{"formula": "tetragonal TaCr7", "sg": "I4/mmm", "case": "6 GPa", "xc": "PBEsol", "mean atomic volume [Å³ per atom]": 11.7}
{"formula": "tetragonal RuIn3", "sg": "P42/mnm", "case": "(110) biaxial strain, ε = -1.5%", "xc": "r²SCAN", "mean atomic volume [Å³ per atom]": 22.1}